Computed values

compound & symmetry & case & method & remark & result \\
\hline
gamma-SnF2 & P41212 & (101) surface, 8.6 Å film & PBEsol & - & separation of the film's two opposite outermost atomic planes 7.357 angstrom \\
Y2CH2(11-20) & P-3m1 & d_slab = 7.3 Å & PBEsol & - & separation of the film's two opposite outermost atomic planes 5.353 angstrom; shortest nearest-neighbor distance 2.123 angstrom \\
F3HMgZn(110) & Cmcm & d_slab = 9.0 Å & PBEsol & - & separation of the film's two opposite outermost atomic planes 7.601 angstrom; shortest nearest-neighbor distance 1.525 angstrom \\
AgH3Li(11-20) & R3c & d_slab = 7.5 Å & PBE & - & separation of the film's two opposite outermost atomic planes 6.999 angstrom; shortest nearest-neighbor distance 1.694 angstrom \\
rock-salt HK(110) & - & d_slab = 15.9 Å & PBEsol & - & separation of the film's two opposite outermost atomic planes 13.72 angstrom; shortest nearest-neighbor distance 2.677 angstrom \\
Cs2F3H3Pt(110) & Fmm2 & d_slab = 9.3 Å & r2SCAN & - & separation of the film's two opposite outermost atomic planes 8.665 angstrom; shortest nearest-neighbor distance 1.535 angstrom \\
HLi4N(110) & I41/a & d_slab = 8.5 Å & r2SCAN & - & separation of the film's two opposite outermost atomic planes 7.229 angstrom; shortest nearest-neighbor distance 1.855 angstrom \\
LaH3 & Fm-3m & (110) surface, 7.9 Å film & PBE & - & separation of the film's two opposite outermost atomic planes 6.372 angstrom; shortest nearest-neighbor distance 2.278 angstrom \\
Li2HCl & R-3m & (11-20) surface, 15.0 Å film & PBEsol & - & separation of the film's two opposite outermost atomic planes 14.05 angstrom; shortest nearest-neighbor distance 1.917 angstrom \\
hexagonal GeSb2Te4(10-11) & - & d_slab = 7.5 Å & PBE & doubtful & separation of the film's two opposite outermost atomic planes 8.246 angstrom \\
CoH3Zr(100) & Cmcm & d_slab = 7.1 Å & PBE & - & separation of the film's two opposite outermost atomic planes 5.808 angstrom; shortest nearest-neighbor distance 1.606 angstrom \\
NaH & Fm-3m & (001) surface, 21.6 Å film & PBEsol & - & separation of the film's two opposite outermost atomic planes 19.20 angstrom; shortest nearest-neighbor distance 2.382 angstrom \\
AlH3(11-20) & R-3c & d_slab = 6.6 Å & PBEsol & - & separation of the film's two opposite outermost atomic planes 6.559 angstrom; shortest nearest-neighbor distance 1.603 angstrom \\
Mg3H2Cl4 & I4/mmm & (100) surface, 3.6 Å film & PBEsol & - & separation of the film's two opposite outermost atomic planes 3.258 angstrom; shortest nearest-neighbor distance 1.683 angstrom \\
Al2CoNi2Ti(010) & Amm2 & d_slab = 6.1 Å & r2SCAN & doubtful: the cell's symmetry or starting geometry may have kept it from a lower structure & separation of the film's two opposite outermost atomic planes 4.289 angstrom \\
C2Ru(100) & Pmmn & d_slab = 5.1 Å & r2SCAN & doubtful: the cells may differ in a second way, such as a distortion that only some of them made, so their differences needn't come from the stated change & separation of the film's two opposite outermost atomic planes 3.527 angstrom \\
Cs2PtH6 & Fm-3m & (110) surface, 6.3 Å film & PBEsol & - & separation of the film's two opposite outermost atomic planes 5.053 angstrom; shortest nearest-neighbor distance 1.628 angstrom \\
trigonal Te & P3121 & (0001) surface, 8.0 Å film & PBEsol & - & separation of the film's two opposite outermost atomic planes 5.592 angstrom \\
BaH2 & Pnma & (010) surface, 8.2 Å film & PBEsol & - & separation of the film's two opposite outermost atomic planes 6.734 angstrom; shortest nearest-neighbor distance 2.455 angstrom \\
AlH4Li(110) & P-43m & d_slab = 5.7 Å & PBEsol & - & separation of the film's two opposite outermost atomic planes 5.881 angstrom; shortest nearest-neighbor distance 1.588 angstrom \\
cotunnite-type CaH2(010) & - & d_slab = 8.8 Å & r2SCAN & - & separation of the film's two opposite outermost atomic planes 7.888 angstrom; shortest nearest-neighbor distance 2.138 angstrom \\
rhombohedral perovskite CuLaO3(11-20) & - & d_slab = 11.0 Å & PBEsol & doubtful: the cells may differ in a second way, such as a distortion that only some of them made, so their differences needn't come from the stated change & separation of the film's two opposite outermost atomic planes 10.16 angstrom \\
ordered Sn0.4Ge0.6Se0.2Te0.8(010) & Cm & d_slab = 4.2 Å & PBEsol & doubtful: the k-mesh, or the interpolation on it, may be too coarse & separation of the film's two opposite outermost atomic planes 2.309 angstrom; shortest nearest-neighbor distance 2.547 angstrom \\
tetragonal H2Mg(100) & - & d_slab = 20.1 Å & PBEsol & - & separation of the film's two opposite outermost atomic planes 19.90 angstrom; shortest nearest-neighbor distance 1.882 angstrom \\
Cl2ILi3(110) & I4/mmm & d_slab = 8.2 Å & r2SCAN & - & separation of the film's two opposite outermost atomic planes 6.501 angstrom \\
rock-salt LiCl & Fm-3m & (001) surface, 10.3 Å film & PBE & - & separation of the film's two opposite outermost atomic planes 7.854 angstrom; shortest nearest-neighbor distance 2.451 angstrom \\
CrHV(010) & Cm & d_slab = 4.3 Å & PBE & doubtful & separation of the film's two opposite outermost atomic planes 2.728 angstrom; shortest nearest-neighbor distance 1.779 angstrom \\
monoclinic NaOH & P21/m & (010) surface, 5.1 Å film & r2SCAN & - & separation of the film's two opposite outermost atomic planes 4.558 angstrom; shortest nearest-neighbor distance 0.960 angstrom \\
AuSb2 & Pa-3 & (001) surface, 6.8 Å film & PBE & doubtful: the cells may differ in a second way, such as a distortion that only some of them made, so their differences needn't come from the stated change & separation of the film's two opposite outermost atomic planes 4.988 angstrom \\
ordered Sc0.75Al0.25N(010) & C2/m & d_slab = 6.2 Å & r2SCAN & - & separation of the film's two opposite outermost atomic planes 4.673 angstrom; shortest nearest-neighbor distance 1.863 angstrom \\
SSb2Te2(010) & C2/m & d_slab = 6.2 Å & PBE & doubtful: the cells may differ in a second way, such as a distortion that only some of them made, so their differences needn't come from the stated change & separation of the film's two opposite outermost atomic planes 4.311 angstrom \\
HINaRb(110) & P4mm & d_slab = 12.3 Å & PBE & - & separation of the film's two opposite outermost atomic planes 9.854 angstrom; shortest nearest-neighbor distance 2.129 angstrom \\